DFT results

hydroxylated monoclinic HfO₂(1̄11) surface (2.3 terminal OH/nm², 2.3 bridging OH/nm²), surface Hf atom (bonded to 6 O, and to O of the adsorbate; 1.8 Å below the adsorbate-free surface's top heavy atom) beside intact adsorbed MoO2Cl2, coverage 0.76 per nm²
functional: r²SCAN ΔSCF on r²SCAN+rVV10 geometries
remark: its lab check passed, but had no case like this; less sure for a transition metal in a compound
Hf 4f7/2 binding energy shift relative to the substrate peak: 0.08 eV
initial-state contribution to the Hf 4f7/2 core-level shift relative to the substrate peak: 0.04 eV
Hf 4f7/2 core-level shift from the substrate line (final-state part only): 0.04 eV